DFT results

DFT-PBEsol predicts that WGeSi in C2/m (+2.4% (010) biaxial strain) has a volume of 14.7 Å³ per atom.
DFT-PBE predicts that MoN in P63/mmc has a lattice constant a of 2.855 Å, a lattice constant c of 11.39 Å, a density of 9.080 g/cm³, a mean distance to the nearest neighbour of 2.163 Å, a shortest distance from Mo to its first shell of neighbours of 2.147 Å and a longest distance from Mo to its first shell of neighbours of 2.210 Å. As measured, MoN (phase not stated) has a density of 9180 kg/m³.
DFT (LDA) predicts that ordered Sn0.125Si0.875 in I-42m has a shear modulus (Hill average) of 54.87 GPa, a Young's modulus (Hill average) of 135.4 GPa, an elastic constant C11 of 139.8 GPa, an elastic constant C12 of 57.00 GPa and an elastic constant C13 of 57.53 GPa.
SevenNet-l3i5 (machine-learned potential) predicts that Sr2MnCoO6 in P4/mmm (-2% uniaxial strain along [110]) has a volume of 12.0 Å³ per atom.
DFT-PBEsol predicts that V3Pb in P63/mmc (-0.5% biaxial strain in the (0001) plane) has a density of states within about 0.2 eV of the Fermi level of 1.357 states/eV per atom, an energy relative to the unstrained cell of 0.629 meV/atom and a mean in-plane stress, positive in tension of -1.179 GPa.
DFT-r2SCAN predicts that A15 Cr3Si has a bulk modulus of 268 GPa.
DFT-PBE predicts that ordered Ga0.5Al0.5P in P-4m2 has a bulk modulus of 80 GPa.
DFT-PBEsol gives CdHgZnSe3 in Imm2 a lattice constant a of 4.191 Å, a lattice constant b of 4.196 Å, a lattice constant c of 18.02 Å, a density of 6.449 g/cm³ and a mean distance to the nearest neighbour of 2.551 Å.
DFT-PBEsol predicts that wurtzite GaN in P63mc (+1.5% (11-20) biaxial strain) has an energy relative to the unstrained cell of 5.309 meV/atom.
DFT-r2SCAN gives CdMnSeTe in Cm (remark: doubtful) a hole mass (harmonic mean over directions) of 0.444 m_e.
DFT-PBEsol predicts that Pd3Cd3Sb2 in Pm (+2% (010) biaxial strain) has a volume of 19.5 Å³ per atom.
LAK predicts that InGa6AlN8 in Cm (under uniaxial strain of +3% in the [100] direction, other dimensions fixed) has an electron effective mass of 0.19 electron masses.
DFT-PBEsol predicts that CaMg2Pb in P4/mmm (constrained to the SrMg2Pb lattice) has a density of states within about 0.2 eV of the Fermi level of 0.505 states/eV per atom and a mean Fermi velocity of 6.692 10⁵ m/s.
DFT-PBE predicts that antiperovskite Cr3PtN ((111) biaxial strain, ε∥ = +3.6%, ε⊥ = 0) has a density of states within about 0.2 eV of the Fermi level of 1.276 states/eV per atom, a spin polarisation near the Fermi level of 0.95 %, a largest spin moment on one atom of 0.793 μB, an energy relative to the unstrained cell of 48.09 meV/atom and a mean in-plane stress, positive in tension of 17.20 GPa.
PBE+U gives SrSnHf2O6 in P4/mmm a volume of 14.2 Å³ per atom.
DFT-r2SCAN gives TiVGa5 in Pmc21 (+1% (010) biaxial strain) a lattice constant a of 2.749 Å, a lattice constant b of 8.946 Å, a lattice constant c of 9.090 Å, a density of 6.647 g/cm³, a mean distance to the nearest neighbour of 2.670 Å and a shortest distance from V to its first shell of neighbours of 2.648 Å.